Computed values

formula, space group, method, calculated Eg^dir − Eg (DD-RSH-CAM) [eV]
CaO6PtTe, "P312, no. 149", DD-RSH-CAM with spin-orbit coupling, 0.09